Computed values

When a Ga atom (bonded to 4 O; 3.25 Å from the defect) at interstitial H (charge +1; as a hydroxyl; nearest metals Zn at 2.4 Å, Zn at 2.5 Å, Ga at 2.6 Å, In at 2.7 Å and In at 2.8 Å) in a-InGaZnO (In:Ga:Zn = 4:2:3) is calculated with LAK on r2SCAN geometries (remark: such values missed their lab check; a learned potential made the glass; the sign means little, as η is near 1), the ⁷¹Ga C_Q is -22.6 MHz.
We ran rev-vdW-DF2 on the reaction CH2CHCH2* → CH2CCH2* + H* on Si-terminated NiSi2(111) (remark: this method missed its lab check) and found that its transition-state energy relative to the adsorbed reactant is 1.29 eV.
We ran rev-vdW-DF2 on the reaction MoCp(NH)* → MoCpN* + H* on Mo/N-terminated β-Mo2N(001) (remark: this method missed its lab check) and found that its transition-state energy relative to the adsorbed reactant is 1.23 eV.
When HfCl4 adsorbed on a full inhibitor layer of bis(dimethylamino)dimethylsilane (bound by SiMe2(NMe2)2 + H* → SiC4H12N* + C2H7N; 3.1 per nm²) on non-crystalline Ta2O5 with 4.7 surface OH groups per square nanometer (1.27 nm² supercell) is calculated with ωB97M-V//r2SCAN+rVV10 (remark: not checked against measurements; one patch of a glass that a learned potential made; the slab has a lower form), the molecular adsorption energy (negative if bound) is -0.49 eV.
We ran ωB97M-V//ωB97X-D3(BJ) on the gas-phase dissociative electron attachment e⁻ + C5F12 → n-C3F7 + C2F5⁻ (parent molecule: perfluoropentane) (remark: not checked against measurements) and found that its thermodynamic threshold energy at 0 K is 1.77 eV.
We ran r2SCAN + defect scattering theory on Al-site In (InAl) in cubic nickel monoaluminide [Pm-3m, No. 221] (remark: not checked against measurements) and found that its residual resistivity increase per at.% of defects, dilute limit is 0.404 μΩ cm per at.%.
When a neutral Ne atom interacting with a neutral Hf atom in vacuum (lowest-energy electronic state found) is calculated with scalar-relativistic r2SCAN, the E(next) − E(lowest) for the electron configurations found at R = 3.25 Å is 0.02 eV.
We ran B2GP-PLYP-D3(BJ)//ωB97X-D3(BJ) on gaseous HfF2(NMe2)2 (name: bis(dimethylamido)difluorohafnium) (remark: not checked against measurements) and found that its first vertical ionization energy is 8.40 eV and its adiabatic ionization energy is 7.72 eV.